First-principles data

amorphous oxide of In and Zn in the atomic ratio 1:5, Zn atom (bonded to 4 O at 1.93 to 2.04 Å), pristine structure from quench run 2; r2SCAN (remark: such values missed their lab check; a learned potential made the glass); ⁶⁷Zn quadrupolar coupling constant C_Q: -15.6 MHz; EFG asymmetry parameter η: 0.41
the gas-phase dissociative ionization e⁻ + SiHMeCl → SiHMe⁺ + Cl + 2 e⁻; r2SCAN-D4//ωB97X-D3(BJ) (remark: not checked against measurements); minimum energy thermochemically required for the reaction at 0 K: 12.17 eV
vacuum-separated HfO₂ (001) slab containing 2 cation layers and constructed from the monoclinic structure (space group P21/c), F substituted for O at 2 F per O, 2 O replaced per 26 Å² on each face; r2SCAN+rVV10 (remark: the same calculation in HSE06 missed its lab check; the k-mesh can miss a band edge); E_vac − E_VBM(bulk) averaged over both surfaces: 9.65 eV
α-cristobalite SiO₂(101) surface with a single-silanol density of 4.9 nm⁻², reaction O-SiH(NMe2)2* + H → O-SiH(NMe2)(NMeCH2)* + H2 (hydrogen abstraction by a radical; following O-H* + SiH(NMe2)3 → O-SiH(NMe2)2* + HNMe2; the grafted Si is bonded to one O of the surface), 1.63 nm² surface cell; ωB97M-V//r2SCAN+rVV10 (remark: not checked against measurements); activation energy with respect to the adsorbed reactant: 0.20 eV; E_TS − E(separated reactants): 0.31 eV; reverse activation energy from the adsorbed products: 0.70 eV; max(E_j − E_i) over all states i and later states j of the reaction path, including the desorbed state: 0.31 eV
LuSi [Cmcm], axes c < a < b; PBEsol; unit-cell parameter a: 4.096 angstrom; lattice parameter b: 10.157 angstrom; c: 3.721 angstrom; vs measured: a = 4.15, c = 3.75 Å (on the paper's own axes)
amorphous In-Ga-Zn oxide (In:Ga:Zn = 3:1:1), O atom (bonded to 2 In, 1 Ga and 1 Zn at 1.88 to 2.28 Å) (the lower in coupling of 2 such), defect-free, quenched sample 2; r2SCAN (remark: such values missed their lab check; a learned potential made the glass); ¹⁷O C_Q: -2.87 MHz; EFG asymmetry parameter η: 0.72
CsCl-type TiBe, r2SCAN-relaxed structure; PBEsol + Boltzmann transport with a constant mean free path (remark: the same calculation in r2SCAN missed its lab check); ordinary R_H at 295 K (low-field limit, negative if electron-like): 16.6 ×10⁻¹⁰ m³/C
one He atom on free-standing monolayer h-BN with a four-atom hole (one N and its three neighbours) whose 6 rim atoms each carry one H, in its physisorption well; r2SCAN+rVV10; total spin magnetic moment: 0.00 μ_B